With rev-vdW-DF2, we obtain for matlockite-type BiOBr (under uniaxial strain of +1.5% in the [100] direction, other dimensions fixed) a minimum optical phonon frequency ω_min at the Γ point (imaginary modes negative) of 55.69 cm-1.
With PBE, we obtain for ordered Mg0.5Cd0.5GeO3 (R3) a conduction-band effective mass of 0.25 m_0.
With MACE-MPA-0 (machine-learned potential), we obtain for Mg7Ta (Fm-3m) a cell volume per atom of 21 Å³ per atom.
With PBEsol, we obtain for Fe3Co3Pd2Ni4 (Cm) an a of 4.365 Å, a unit cell dimension b of 7.592 Å, a lattice constant c of 8.397 Å, a theoretical density of 9.616 g/cm³, an average distance from each atom to its closest neighbor of 2.479 Å and a lattice parameter β (conventional cell) of 100.6 deg.